DFT results

formula  symmetry  system  method  softest optical mode frequency at q = 0 (negative if unstable) [cm⁻¹]
Sb₂STe₂  -  2D sheet, isotropic in-plane strain of +0.75%  PBE+D3  38.84
In₂Al₅Sb₇  #119  -  SevenNet-l3i5 (machine-learned potential)  26.62